SiC (4H polytype, (0001) surface, one H bound to each top Si), reaction Si-H* + MoO2Cl2 → Si-Cl* + MoHO2Cl, 0.98 nm² supercell, gas pressure 10 Pa; transition-state theory on r²SCAN+rVV10 (remark: this method missed its lab check on sticking probabilities; on the hexagonally stacked one of this polytype's two terraces; with estimated vibrations); log10(A / s⁻¹) for the reaction from the adsorbed state at 250 °C 11.6; log10 of the surface reaction rate constant relative to the adsorbed state, k in s⁻¹, T = 250 °C -3.7
native oxide of Co metal (wurtzite CoO(0001) model, 5.7 bridging OH groups per nm²), reaction [C4H9S]* + Ru(EtCp)2 → EtCp* + [C4H9S]Ru(EtCp) (Ru(EtCp)2 = bis(ethylcyclopentadienyl)ruthenium) at a full inhibitor layer of butanethiol (bound by BuSH + OH* → C4H9S* + H2O; 5.7 per nm²), 1.40 nm² supercell, gas pressure 10 Pa; transition-state theory on r²SCAN+rVV10 (remark: not checked against measurements; a structure isn't fully relaxed; from a constrained structure, not a true saddle; with estimated vibrations); log10(A / s⁻¹) for the reaction from the adsorbed state at 250 °C 13.2; log10 of the surface reaction rate constant relative to the adsorbed state, k in s⁻¹, T = 250 °C -79.0
amorphous Si2N2O (1.7 NH2/nm², 3.4 OH/nm², 3.4 NH/nm²), reaction N-H* + SiCl4 → N-SiCl3* + HCl, 1.18 nm² supercell, gas pressure 10 Pa; transition-state theory on r²SCAN+rVV10 (remark: this method missed its lab check on sticking probabilities; its edge-sharing tetrahedra may be unusually reactive; one patch of a glass that a learned potential made; the slab has a lower form); log10(A / s⁻¹) for the reaction from the adsorbed state at 250 °C 10.8; log10 of the surface reaction rate constant relative to the adsorbed state, k in s⁻¹, T = 250 °C 6.4
a-Si3N4 slab terminated by NH2 (4.3 nm⁻²) and NH (4.3 nm⁻²), reaction N-H* + Ru(cymene)(chd) → N-Ru(chd)(cymene·H)* (Ru(cymene)(chd) = (1,3-cyclohexadiene)(p-cymene)ruthenium), 1.16 nm² supercell, gas pressure 10 Pa; transition-state theory on r²SCAN+rVV10 (remark: this method missed its lab check on sticking probabilities; a lower path may exist; crowded by its periodic images; its edge-sharing tetrahedra may be unusually reactive; one patch of a glass that a learned potential made; the saddle may be that of another motion; the slab has a lower form; with estimated vibrations); log10(A / s⁻¹) for the reaction from the adsorbed state at 250 °C 13.6; log10 of the surface reaction rate constant relative to the adsorbed state, k in s⁻¹, T = 250 °C -2.8
a-SiO2 slab with 4.1 surface OH per nm², reaction O-[C4H12NSi]* + HfCp2Cl2 → O-Hf(C5H5)2Cl* + [C4H12NSi]Cl (HfCp2Cl2 = dichlorobis(cyclopentadienyl)hafnium) at a full inhibitor layer of bis(dimethylamino)dimethylsilane (bound by SiMe2(NMe2)2 + H* → SiC4H12N* + C2H7N; 2.1 per nm²), 1.45 nm² supercell, gas pressure 10 Pa; transition-state theory on r²SCAN+rVV10 (remark: not checked against measurements; a higher saddle may lie on the way; one patch of a glass that a learned potential made; the slab has a lower form; with estimated vibrations); log10(A / s⁻¹) for the reaction from the adsorbed state at 250 °C 10.6; log10 of the surface reaction rate constant relative to the adsorbed state, k in s⁻¹, T = 250 °C -19.9
bare Ru(0001) surface, reaction [C6H15O3Si]* + HfCl4 → Cl* + [C6H15O3Si]HfCl3* at a full inhibitor layer of trimethoxy(propyl)silane (bound by Si(nPr)(OMe)3 → SiC6H15O3* + ½ H2; 1.9 per nm²), 1.57 nm² supercell, gas pressure 10 Pa; transition-state theory on r²SCAN+rVV10 (remark: not checked against measurements; from a constrained structure, not a true saddle; with estimated vibrations); log10(A / s⁻¹) for the reaction from the adsorbed state at 250 °C 13.1; log10 of the surface reaction rate constant relative to the adsorbed state, k in s⁻¹, T = 250 °C 9.1
bare W(110) surface, reaction HfI4 → HfI3* + I* at a full inhibitor layer of (dimethylamino)trimethylsilane (bound by SiMe3(NMe2) → SiC5H14N* + ½ H2; 2.0 per nm²), 1.48 nm² supercell, gas pressure 10 Pa; transition-state theory on r²SCAN+rVV10 (remark: not checked against measurements; from a constrained structure, not a true saddle; the inhibitors move aside, over an unknown barrier; the rate leaves out the wait in a deeper state, so may be far too fast; the top may be a constrained point on the way into the layer; with estimated vibrations); log10(A / s⁻¹) for the reaction from the adsorbed state at 250 °C 13.3; log10 of the surface reaction rate constant relative to the adsorbed state, k in s⁻¹, T = 250 °C 11.7
bare Mo(110) surface, reaction Mo(CO)6 → Mo(CO)5* + CO* at a full inhibitor layer of 1-octanethiol (bound by OctSH → C8H17S* + ½ H2; 5.9 per nm²), less one molecule per cell,, 1.54 nm² supercell, gas pressure 10 Pa; transition-state theory on r²SCAN+rVV10 (remark: not checked against measurements; from a constrained structure, not a true saddle; the reference layer relaxed to a lower form; the top may be a constrained point on the way into the layer; with estimated vibrations); log10(A / s⁻¹) for the reaction from the adsorbed state at 250 °C 12.1; log10 of the surface reaction rate constant relative to the adsorbed state, k in s⁻¹, T = 250 °C -26.4
amorphous MoO3 with 4.1 OH/nm² (model of the native oxide on Mo), reaction O-H* + Ru(tmm)(CO)3 → O-Ru(CO)3(tmm·H)* (Ru(tmm)(CO)3 = tricarbonyl(trimethylenemethane)ruthenium) at a full inhibitor layer of 3-hexyne (bound by hexyne + H* → C6H11*; 2.7 per nm²), 1.46 nm² supercell, gas pressure 10 Pa; transition-state theory on r²SCAN+rVV10 (remark: not checked against measurements; a structure isn't fully relaxed; from a constrained structure, not a true saddle; one patch of a glass that a learned potential made; with estimated vibrations); log10(A / s⁻¹) for the reaction from the adsorbed state at 250 °C 13.2; log10 of the surface reaction rate constant relative to the adsorbed state, k in s⁻¹, T = 250 °C -5.0
bare Cu(111), reaction [CH3S]* + Ru(EtCp)2 → EtCp* + [CH3S]Ru(EtCp)* (Ru(EtCp)2 = bis(ethylcyclopentadienyl)ruthenium) at a full inhibitor layer of methanethiol (bound by MeSH → CH3S* + ½ H2; 6.1 per nm²), 1.48 nm² cell, gas at 10 Pa; transition-state theory on r²SCAN+rVV10 (remark: not checked against measurements; a lower path may exist; from a constrained structure, not a true saddle; with estimated vibrations); log10(A / s⁻¹) for the reaction from the adsorbed state at 250 °C 13.9; log10 of the surface reaction rate constant relative to the adsorbed state, k in s⁻¹, T = 250 °C -5.5
a-HfO2 slab with 6.7 surface OH per nm², reaction PhSH → SPh* + H* (by S-H scission; PhSH = benzenethiol), 1.19 nm² supercell, gas pressure 10 Pa; transition-state theory on r²SCAN+rVV10 (remark: this method missed its lab check on sticking probabilities; one patch of a glass that a learned potential made; with estimated vibrations); log10(A / s⁻¹) for the reaction from the adsorbed state at 250 °C 12.6; log10 of the surface reaction rate constant relative to the adsorbed state, k in s⁻¹, T = 250 °C 12.4
bare TiN(100) surface, reaction Ru(dmbd)(CO)3 → Ru(CO)3* + dmbd* (Ru(dmbd)(CO)3 = tricarbonyl(2,3-dimethylbutadiene)ruthenium) at a full inhibitor layer of butanethiol (bound by BuSH → C4H9S* + ½ H2; 5.6 per nm²), less one molecule per cell,, 1.78 nm² supercell, gas pressure 10 Pa; transition-state theory on r²SCAN+rVV10 (remark: not checked against measurements; from a constrained structure, not a true saddle; its electronic state is in doubt; the inhibitors move aside, over an unknown barrier; the reference layer relaxed to a lower form; with estimated vibrations); log10(A / s⁻¹) for the reaction from the adsorbed state at 250 °C 11.1; log10 of the surface reaction rate constant relative to the adsorbed state, k in s⁻¹, T = 250 °C -34.2
a-Al2O3 slab with 7.2 surface OH per nm², reaction [C6H6N]* + AlMe2(OiPr) → Me* + [C6H6N]AlMe(OiPr) (AlMe2(OiPr) = isopropoxodimethylaluminium) at a full inhibitor layer of aniline (bound by aniline + OH* → C6H6N* + H2O; 4.5 per nm²), 1.11 nm² supercell, gas pressure 10 Pa; transition-state theory on r²SCAN+rVV10 (remark: not checked against measurements; a higher saddle may lie on the way; an unconfirmed saddle; one patch of a glass that a learned potential made; the slab has a lower form; with estimated vibrations); log10(A / s⁻¹) for the reaction from the adsorbed state at 250 °C 8.4; log10 of the surface reaction rate constant relative to the adsorbed state, k in s⁻¹, T = 250 °C -18.0
hydroxylated monoclinic ZrO2(-111), with 4.5 bridging OH per nm², carrying the product of O-H* + RuCp2 → O-Ru(C5H5)* + CpH, reaction Ru(C5H5)* + H2 → RuH* + CpH, 1.33 nm² cell, gas at 10 Pa; transition-state theory on r²SCAN+rVV10 (remark: not checked against measurements; a lower path may exist; the precursor's own reaction is doubtful; with estimated vibrations); log10(A / s⁻¹) for the reaction from the adsorbed state at 250 °C 11.2; log10 of the surface reaction rate constant relative to the adsorbed state, k in s⁻¹, T = 250 °C -9.4
amorphous WO3 with 4.1 OH/nm² (model of the native oxide on W), reaction O-H* + HfCp2Me2 → O-Hf(C5H5)Me2* + CpH (HfCp2Me2 = bis(cyclopentadienyl)dimethylhafnium), 1.46 nm² supercell, gas pressure 10 Pa; transition-state theory on r²SCAN+rVV10 (remark: this method missed its lab check on sticking probabilities; a higher saddle may lie on the way; an unconfirmed saddle; one patch of a glass that a learned potential made; with estimated vibrations); log10(A / s⁻¹) for the reaction from the adsorbed state at 250 °C 11.9; log10 of the surface reaction rate constant relative to the adsorbed state, k in s⁻¹, T = 250 °C 0.9
Si(100)-(2×1), with one H on each dimer atom, reaction Ru(C6H6)(chd) → RuC12H14(H)* (in which its Ru-C bond parts, with what it took from the surface in brackets; Ru(C6H6)(chd) = (benzene)(1,3-cyclohexadiene)ruthenium), 1.18 nm² cell, gas at 10 Pa; transition-state theory on r²SCAN+rVV10 (remark: this method missed its lab check on sticking probabilities; a lower path may exist; with estimated vibrations); log10(A / s⁻¹) for the reaction from the adsorbed state at 250 °C 13.2; log10 of the surface reaction rate constant relative to the adsorbed state, k in s⁻¹, T = 250 °C 0.4
amorphous Ta2O5 with 4.7 OH per nm², reaction [C2H5O]* + Ru(tmm)(CO)3 → [C2H5O]Ru(tmm)(CO)2* + CO (Ru(tmm)(CO)3 = tricarbonyl(trimethylenemethane)ruthenium) at a full inhibitor layer of ethanol (bound by EtOH + OH* → C2H5O* + H2O; 4.7 per nm²), less one molecule per cell,, 1.27 nm² cell, gas at 10 Pa; transition-state theory on r²SCAN+rVV10 (remark: not checked against measurements; an unconfirmed saddle; one patch of a glass that a learned potential made; the slab has a lower form; with estimated vibrations); log10(A / s⁻¹) for the reaction from the adsorbed state at 250 °C 12.2; log10 of the surface reaction rate constant relative to the adsorbed state, k in s⁻¹, T = 250 °C -5.0
Cu2O(100) with 5.6 bridging OH per nm² (a model of copper's native oxide), reaction O-H* + HfCl4 → O-HfCl3* + HCl at a full inhibitor layer of ethanol (bound by EtOH + OH* → C2H5O* + H2O; 5.6 per nm²), less one molecule per cell,, 1.43 nm² cell, gas at 10 Pa; transition-state theory on r²SCAN+rVV10 (remark: not checked against measurements; with estimated vibrations); log10(A / s⁻¹) for the reaction from the adsorbed state at 250 °C 13.1; log10 of the surface reaction rate constant relative to the adsorbed state, k in s⁻¹, T = 250 °C 4.8